DFT-r2SCAN run on hexagonal La2Al2I (space group P6_3/mmc), neutral I_i, 40-atom supercell finished: max. displacement of host atoms = 2.458 angstrom
DFT-PBE run on tetragonal Sc3InN4 (space group I4/mmm), neutral N_i, 32-atom supercell finished: max. displacement of host atoms = 0.602 angstrom